First-principles data

At the HSE level, the (Mn(Ga) + Zn(Ga)) complex in gallium nitride GaN (charge -1, spin 2, about Cs symmetry, nucleus: Ga with 4 N at 1.93 to 1.95 Å, 3.21 Å from the atom with the most spin, mean of 2 alike) (remark: the isotropic part lacks core polarization) shows a principal ⁶⁹Ga hyperfine value (smallest in size) of 12.7 MHz, a principal ⁶⁹Ga hyperfine value (middle in size) of 13.6 MHz and a principal ⁶⁹Ga hyperfine value (largest in size) of 15.6 MHz. According to HSE, the (In(Ga) + Mg(Ga)) complex in monoclinic Ga₂O₃ (charge 0, spin 1/2, on the Ga site with 6 O at a mean 2.00 Å and the Ga site with 6 O at a mean 2.00 Å, about C1 symmetry, nucleus: Ga with 6 O at 1.93 to 2.09 Å, 2.09 Å from the atom with the most spin) (remark: the isotropic part lacks core polarization) has a principal ⁶⁹Ga hyperfine value (smallest in size) of -40.5 MHz, a principal ⁶⁹Ga hyperfine value (middle in size) of -41.3 MHz and a principal ⁶⁹Ga hyperfine value (largest in size) of -41.8 MHz.